Computed values

At the TM level, a neutral Y-on-Ga antisite defect (next to 5 Ga) in tetragonal YAuGa6 [P4/mmm] (32-atom cell, μi = μi(pure element)) (remark: doubtful: it includes the strain energy of another functional's geometry) shows a formation energy of -0.04 eV.
At the PBEsol level, a neutral W-on-Mo antisite defect in tetragonal TaW6Mo [P4/mmm] (32-atom cell, μi = μi(pure element)) shows a formation energy of 0.01 eV.
At the r2SCAN level, a neutral Zn-on-In antisite defect in tetragonal Y2Zn2In [P4/mbm] (30-atom cell, μi = μi(pure element)) shows a formation energy of 0.89 eV.
At the OFR2 level, a neutral Ge-on-Pt antisite defect (site 3 of 3) in tetragonal Ca2Pt4NiGe3 [P-4m2] (30-atom cell, μi = μi(pure element)) (remark: doubtful: it includes the strain energy of another functional's geometry) shows a formation energy of 0.95 eV.
At the r2SCAN+rVV10 level, a neutral Pt-on-Sn antisite defect (site 1 of 2) in trigonal Sn4PtSe10 [P-3m1] (45-atom cell, μi = μi(pure element)) shows a formation energy of -0.26 eV.
At the HSE06 level, a neutral Al-on-Rh antisite defect (12-fold site) in tetragonal Rh3Al [P4/mbm] (32-atom host supercell, Al-rich regime) (remark: doubtful: it includes the strain energy of another functional's geometry) shows a formation energy of -1.83 eV.
At the r2SCAN+rVV10 level, a neutral O vacancy in LaMn7O12 [Im-3] (40-atom cell, from the pure elements) (remark: doubtful: it includes the strain energy of another functional's geometry) shows a formation energy of 4.44 eV.
According to vdW-DF, a neutral Cu monovacancy in tetragonal Sr3Sc2Cu2O5Se2 [I4/mmm] (28-atom cell, μi = μi(pure element)) (remark: doubtful: it includes the strain energy of another functional's geometry) has a formation energy of -0.03 eV.
At the PBEsol level, a neutral Se monovacancy (next to 1 Hf and 2 Zr) in monoclinic Hf3ZrS4Se4 [P2/m] (24-atom cell, μi = μi(pure element)) (remark: doubtful: it includes the strain energy of another functional's geometry) shows a formation energy of 3.49 eV.
At the SevenNet-l3i5 (machine-learned potential) level, a neutral Sr monovacancy in tetragonal SrMg2Rh2 [P4/mbm] (30-atom cell, μi = μi(pure element)) shows a formation energy of 0.33 eV.
According to PBEsol, a neutral Cs-on-Au antisite in CsAuTe [Pmma] (24-atom cell, from the pure elements) has a formation energy of -0.18 eV.
At the PET-OMat-S+D3(BJ) (machine-learned potential) level, a neutral As monovacancy (site 2 of 2) in rhombohedral B5P2As2Sb [R3m] (30-atom cell, μi = μi(pure element)) shows a formation energy of 5.80 eV.